DFT results

[LAK on r²SCAN geometries] InGaZnO4 (amorphous, low density, 5.24 g/cm³), O atom (bonded to 3 Ga at 1.84 to 1.94 Å), defect-free, quenched sample 2 (remark: such values missed their lab check; a learned potential made the glass): quadrupole coupling C_Q of ¹⁷O = 3.83 MHz